Computed values

* clean AlN(10-10) surface, As atom (bonded to 3 H, and to Al of the surface) of intact adsorbed AsH3, coverage = 1.08/nm2: r²SCAN+rVV10 (remark: at best metastable, as a reacted form is lower) shortest As–H bond length 1.50 Å, length of the longest arsenic–hydrogen bond 1.51 Å, As–Al bond length to the surface 2.61 Å, z coordinate relative to the highest non-hydrogen atom of the slab without adsorbate 2.3 Å